When unstrained HfO2 (monoclinic, P21/c) is measured, the band gap is 6.0 eV (approximate). When baddeleyite-type hafnium(IV) oxide (-0.75% equibiaxial strain in (001)) is calculated with DFT (PBEsol), the computed electronic band gap is 3.97 eV.
We ran DFT (r2SCAN) on AgAu4PdSn2 [Pm, monoclinic] (Pm atomic arrangement with 67% mixed pairs) and found that its density of states N(E) averaged over approximately E_F ± 0.4 eV is 0.315 states/eV per atom and its total energy with respect to the Pmm2-ordered phase is -1.154 meV per atom.
We ran PET-OMAD-S (machine-learned potential) on PdSnZr6 [P3, trigonal] (remark: without LO-TO splitting) and found that its highest Γ-point phonon frequency is 212 cm^-1.
When MgSe7TeZn7 [P3m1, trigonal] is calculated with DFT (r2SCAN), the orientationally averaged effective hole mass (harmonic average) is 0.344 m_e.
When potassium tetrachloroplumbate(II) [C2/m, monoclinic] is calculated with PBE0, the computed direct band gap is 5.233 eV.
We ran r2SCANh on Br3Ge [R-3, rhombohedral] and found that its computed direct band gap is 3.871 eV.
We ran DFT (LDA) on Zr3CuN [Cmcm] and found that its computed electronic band gap is 0.00 eV.
We ran DFT (r2SCAN) on AlN [R3m] and found that its electron effective mass m* is 0.46 m_e.